- H interstitial near the interface of pseudomorphic Al0.25Ga0.75N with GaN(0001), 2.7 Å into the GaN from interface 1, the Ga face, (0001), of GaN against Al0.25Ga0.75N, bonded to 1 Ga + 1 N at charge +1, bonded to 3 Ga at charge -1: DFT-HSE06 (remark: one site in one model; this method missed its lab check) transition level above valence band of GaN (+1/-1) 2.86 eV, transition level below conduction band of GaN (+1/-1) 0.36 eV, transition level above valence band of Al0.25Ga0.75N (+1/-1) 3.09 eV, transition level below conduction band of Al0.25Ga0.75N (+1/-1) 0.62 eV
- single Ru adatom on Ta(110) with 0.25 ML Ga substituted into the top layer: r2SCAN+rVV10 (remark: not checked against measurements; the added element's arrangement is assumed) hopping diffusion barrier in the easiest direction 1.258 eV, barrier for exchange with a surface atom 0.931 eV
- gaseous PtI⁺, triplet, cation of: platinum monoiodide: r2SCAN-D4//ωB97X-D3(BJ) (remark: the singlet is spin-contaminated, so the true gap is probably about twice this; the ion may have a lower form) electronic energy of the singlet relative to the triplet 0.10 eV
- β-ZrF4(100) with one added ZrF4 unit, reaction Zr(TMEDA)* + 4 F* → ZrF4(TMEDA)(g) (TMEDA = tetramethylethylenediamine) at the added Zr atom (originally bonded to 6 F), lateral cell area of 1.54 nm²: ωB97M-V//r2SCAN+rVV10 (remark: not checked against measurements) desorption energy of the etch product 2.87 eV
- a single Ru adatom at an A step (with a square microfacet) of Ru(0001): transition-state theory on PBEsol (remark: the same calculation in r2SCAN+rVV10 missed its lab check on barriers) rate per path of hopping on the terrace (25 °C) 11 s⁻¹, rate per path of hopping on the terrace (100 °C) 2200 s⁻¹, rate per path of hopping on the terrace (250 °C) 960000 s⁻¹, rate per path of hopping on the terrace (400 °C) 2.8e+07 s⁻¹
- an adlayer of CH3 on Mo/Si-terminated tetragonal MoSi2(110), 1.25 nm² cell: RPBE//rev-vdW-DF2 (remark: not checked against measurements; the surface itself rearranges) mean adsorption energy per adsorbate (negative if bound) (8.8 per nm²) -1.24 eV, mean adsorption energy per adsorbate (negative if bound) (9.6 per nm²) -1.15 eV, mean adsorption energy per adsorbate (negative if bound) (10.4 per nm²) -1.01 eV
- amorphous Al2O3 with 7.2 OH per nm², reaction Mo(MeCp)(CO)2(NO) → Mo(MeCp)(CO)(NO)* + CO (Mo(MeCp)(CO)2(NO) = dicarbonyl(methylcyclopentadienyl)(nitrosyl)molybdenum) at a full inhibitor layer of (dimethylamino)trimethylsilane (bound by SiMe3(NMe2) + H* → SiC3H9* + C2H7N; 2.7 per nm²), 1.11 nm² cell, gas at 10 Pa: transition-state theory on HSE06-D3(BJ)//r2SCAN+rVV10 (remark: not checked against measurements; an unconfirmed saddle; one patch of a glass that a learned potential made; the slab has a lower form; with estimated vibrations) log10 of the net rate per site in s⁻¹, ignoring competing reactions (150 °C) -26.5, log10 of the net rate per site in s⁻¹, ignoring competing reactions (250 °C) -21.9, log10 of the net rate per site in s⁻¹, ignoring competing reactions (350 °C) -18.8
- Al2Cu (space group I4/mcm, tetragonal), freestanding (110) thin film (t = 1.84 nm), ordered nitrogen adsorption at 4.9 atoms/nm² on the upper face of a slab of 17 atomic planes, each side ending in Al initially 1.35 Å from the Al plane beneath, conduction along [001] at 300 K: PBEsol on rescaled r2SCAN geometries (remark: not checked against measurements) ballistic conductance per width (Fermi level shifted by -0.2 eV) 15.0 G₀/nm, ballistic conductance per width (Fermi level shifted by -0.1 eV) 15.3 G₀/nm, ballistic conductance per width (Fermi level shifted by +0.1 eV) 14.7 G₀/nm, ballistic conductance per width (Fermi level shifted by +0.2 eV) 14.2 G₀/nm
- the gas-phase dissociative electron attachment e⁻ + BMe2(NHMe) → BMe2⁻ + NHMe: r2SCAN-D4//ωB97X-D3(BJ) (remark: not checked against measurements) thermochemical threshold energy at 0 K 5.36 eV
- native copper oxide modeled as Cu2O(100) with 5.6 bridging OH nm⁻², reaction O-H* + Hf(NO3)4 → O-Hf(NO3)3* + HNO3, lateral cell area: 1.43 nm²: optB88-vdW//r2SCAN+rVV10 (remark: not checked against measurements) reaction energy (from the separated reactants to the adsorbed products) -1.27 eV, reaction energy (from the separated reactants to the separated products) -0.79 eV, desorption energy of the gaseous product 0.47 eV
- gas-phase reaction Sn(OMe)4 → Sn(OMe)3 + OMe: PBE0-D3(BJ) (remark: not checked against measurements) bond dissociation enthalpy at 298 K 276.5 kJ/mol, reaction entropy at 298 K and 1 bar 173 J/(mol K)
- HF adsorbed on an amorphous Si3N4 surface carrying 4.3 F and 4.3 NH per nm², molecularly adsorbed at 0.86 per nm²: RPA@PBEsol//r2SCAN+rVV10 (remark: not checked against measurements; one small patch, and a learned potential made the glass; the surface is metastable, as it has a lower form) adsorption energy (negative if bound) -0.44 eV
- gaseous YBr3⁻, doublet, anion of: yttrium tribromide: ωB97X-D3(BJ) zero-point energy 0.050 eV
- monoclinic ZrO2 (space group P21/c), interstitial H, charge 0, spin 1/2, about C1 symmetry, nucleus: Zr with 7 O at 2.05 to 2.29 Å, 3.32 Å from the atom with the most spin: DD-PBE0 on HSE06 geometries (remark: hardly checked against measurements for such a metal; this charge is never the stable one; the orbital term is left out, and may be large; the isotropic part lacks core polarization) axial ⁹¹Zr hyperfine coupling b (A∥ = a + 2b) -1.67 MHz
- interstitial H near the interface of pseudomorphic Si0.5Ge0.5 on Si(001), 4.1 Å into the Si from interface 1, bonded to 2 Si at charge +1, bonded to 1 Si at charge -1: TASK (remark: one site in one model; the same calculation in HSE06 missed its lab check) transition level above valence band of Si0.5Ge0.5 (+1/-1) 0.17 eV
- glassy InGaZnO4, reaction Zn-O + HF → Zn-F + H-O of one molecule with one Zn-O bond, at one 1.97 Å bond picked as typical, with the attacked Zn bonded to 5 O, and the leaving O to 1 Ga, 1 Zn and 1 In at angles of 99° and 126° to the bond: r2SCAN+rVV10 (remark: a learned potential made the glass; other bonds change too; the molecule falls apart with no barrier; the attacked bond doesn't fully break; includes a lasting rearrangement of the glass) zero-point correction to the reaction energy (from the free gas and the empty glass) 0.12 eV